In₂PAs (P-4m2, #115) (uniaxial strain ε = +1% along [001]) was studied in SevenNet-l3i5+D3(BJ) (machine-learned potential), where its volume equals 27.1 Å³ per atom.